Computed values

Compound & Case & Theory & Remark & Result \\
\hline
a-In–Ga–Zn–O with cation ratio In:Ga:Zn = 1:2:1 & O atom (bonded to 3 Ga; 3.37 Å from the defect) at an O vacancy holding two H (charge 0; as two H on metals; the missing O was bonded to 3 In; nearest metals In at 2.1 Å, In at 2.1 Å, In at 2.1 Å, Ga at 3.2 Å and Zn at 3.7 Å) & HSE06 on r2SCAN geometries & such values missed their lab check; a learned potential made the glass & oxygen-17 quadrupolar coupling C_Q 5.30 MHz \\
the gas-phase dissociative electron attachment e⁻ + MgCl(NCO) → MgCl + NCO⁻ & - & PBE0-D3(BJ)//ωB97X-D3(BJ) & not checked against measurements & E_th (thermochemical, 0 K) 1.16 eV \\
a 2-atom Ru cluster on Ir(111) & unreacted with the surface & PBEsol & the same calculation in r2SCAN+rVV10 missed its lab check & energy of the heaped or upright form less the flat-lying form 2.88 eV \\
gas-phase reaction Sn(tBu)(NMe2)3 + NH3 → Sn(tBu)(NH2)(NMe2)2 + HNMe2 & - & transition-state theory on ωB97M-V//PBE0-D3(BJ) & not checked against measurements; the barrier from the reactants' complex may be much higher & log10(k_obs/s⁻¹) under pseudo-first-order conditions, 100 Pa co-reactant, 200 °C -3.4; log10(k_obs/s⁻¹) under pseudo-first-order conditions, 100 Pa co-reactant, 300 °C -2.4; log10(k_obs/s⁻¹) under pseudo-first-order conditions, 100 Pa co-reactant, 400 °C -1.7 \\
Ru substituting for Pd in freestanding pentagonal-structured monolayer PdSe₂ & - & HSE06 & a hybrid suits the metal reservoir poorly; not checked against measurements & formation energy when neutral (from hcp Ru and fcc Pd) 1.49 eV \\
dissociation of adsorbed SiH₂I₂ into SiH₂I* and I* on Si-terminated Mo₃Si(110) & - & harmonic transition-state theory on rev-vdW-DF2 & this method missed its lab check on barriers; it probably has a faster way to split & log10 of the rate constant of the forward reaction in s⁻¹ at 200 °C 11.1; log10 of the rate constant of the forward reaction in s⁻¹ at 300 °C 11.3; log10 of the rate constant of the forward reaction in s⁻¹ at 400 °C 11.5; base-10 logarithm of the per-site reverse rate constant in s⁻¹ at 300 °C and unit coverages 8.7; log10 of the reactive sticking coefficient at 300 °C 0.0 \\
H at the coincidence interface of Ru(0001) with TiN(001) & one solute atom per 1.01 nm², matched at 16:11 surface cells, rotated by 4.3°, TiN strained by 3.1% and -0.2% & PBEsol & the same calculation in r2SCAN missed its lab check; an idealized interface, with no sites tried inside the TiN & solute-induced change in the work of separation per solute atom in the Rice-Wang model, solute on the Ru side after fracture (negative = embrittling) -0.77 eV \\
clean Si(001)-2×1 & band of the rock of SiH3 bonded to C (the higher in wavenumber of 2 such; 2 modes per cell) at the reacting site after the step SiH4(g) → SiH3* + H* (at the two atoms of one dimer (bare Si and bare C)), 2.4 nm² cell & PBEsol & not checked against measurements; the product may have lower forms; rough, from few k-points & per-cell infrared absorption intensity summed over x and y in the surface plane 1000 km/mol \\
the reaction AlH(CH3)2Br* → Al(CH3)2Br* + H* on Al-terminated Al3Ti(110) & - & harmonic transition-state theory on optB88-vdW//rev-vdW-DF2 & the same calculation in rev-vdW-DF2 missed its lab check on barriers; an adsorbate has partly split & base-10 logarithm of the per-site reverse rate constant in s⁻¹ at 300 °C and unit coverages 12.5 \\
amorphous In-Ga-Zn oxide (In:Ga:Zn = 5:1:6) & O atom (bonded to 2 In and 2 Zn; 3.77 Å from the defect) at interstitial H (charge -1; as a hydroxyl; nearest metals Zn at 2.3 Å, Zn at 2.3 Å, Zn at 2.5 Å, In at 2.6 Å and Ga at 2.7 Å) & HSE06 on r2SCAN geometries & such values missed their lab check; a learned potential made the glass; it may ionize in a larger cell; metals trap two of the electrons, and in HSE06 such forms are almost never as stable as charge +1; includes a lasting rearrangement of the glass; the sign means little, as η is near 1 & oxygen-17 quadrupolar coupling C_Q -0.97 MHz \\
C dangling bond (backed by three Si) with added H near the interface of nitrided SiO2 on the polar faces of 4H-SiC & 1.0 Å into the 4H-SiC from interface 2, the C face, (000-1), of 4H-SiC against nitrided SiO2 & HSE06 & one site in one model; a lower structure may be missing; this method missed its lab check & binding energy (positive if bound) relative to interstitial H 4.9 Å into the 4H-SiC (Fermi level at the VBM of 4H-SiC) 2.66 eV; binding energy (positive if bound) relative to interstitial H 4.9 Å into the 4H-SiC (Fermi level at mid-gap of 4H-SiC) 4.23 eV; binding energy (positive if bound) relative to interstitial H 4.9 Å into the 4H-SiC (Fermi level at the CBM of 4H-SiC) 1.67 eV \\
chain-C6 adsorbed on Al-terminated RuAl(100) & chain-C6: a chain of bare carbon atoms & r2SCAN+rVV10//rev-vdW-DF2 & the same calculation in rev-vdW-DF2 missed its lab check & formation energy relative to CH₄(g) and H₂(g) 12.89 eV \\
Al/Ir-terminated IrAl(110) surface with adsorbed Al(CH₃CH(CH₂)CH₃)3F & - & RPBE//rev-vdW-DF2 & the same calculation in rev-vdW-DF2 missed its lab check; a bond is so stretched that an adsorbate may be little more than its pieces & formation energy referenced to solid Al and gas-phase CH₄, HF and H₂ 8.82 eV \\
the aqueous cleavage of the Ge-Ge bond of Ge(SiH3)2(OH)-GeH3 (a cluster model of SiGe) by F⁻ & 3 further explicit waters, etchant at 1 mol/L, direct path with no adduct & LC-ωPBE-D3(BJ)/SMD//B3LYP-D4 & this method missed its lab check; no saddle was found, so a constrained structure stands in for it & Gibbs free energy change from the isolated reactants to the first transition state, where the germanium–fluorine bond forms and the germanium–germanium bond breaks, at 25 °C 145.3 kJ/mol \\
the gas-phase reaction Fe(acac)3 + HF → FeF(acac)2 + Hacac & acac: acetylacetonato & transition-state theory on ωB97M-V & not checked against measurements; a ground state's spin is unsure; the barrier from the reactants' complex may be much higher & log10(k_obs/s⁻¹) under pseudo-first-order conditions, 100 Pa co-reactant, 200 °C -2.3; log10(k_obs/s⁻¹) under pseudo-first-order conditions, 100 Pa co-reactant, 300 °C -1.7; log10(k_obs/s⁻¹) under pseudo-first-order conditions, 100 Pa co-reactant, 400 °C -1.2 \\
one Zn atom on free-standing graphene with a single C vacancy whose 3 rim atoms are replaced by N & - & r2SCAN+rVV10 & not checked against measurements; leaving the opening costs more & permeation barrier across the sheet, referenced to the landing site 1.19 eV \\